Simulation summary

Within r2SCAN ΔSCF on r2SCAN+rVV10 geometries, a C atom (in C4H10Ga; bonded to 2 H, C and Ga; one of 2 alike) of the adsorbed product of the step O-H* + GaEt3 → O-GaEt2* + C2H6 on (0001)-oriented α-Al₂O₃ with its surface hydroxylated to 15.3 bridging OH per nm² (adsorbate coverage of 0.73 per nm²) (remark: not checked against measurements; the product may have lower forms) is found to have a C 1s core-level shift vs. C bonded to 2 H, C and Ga in gas-phase GaEt3 of -1.33 eV and an initial-state component of the C 1s BE shift referenced to C with 2 H, C and Ga neighbors in gaseous Ga(C2H5)3 of -0.51 eV.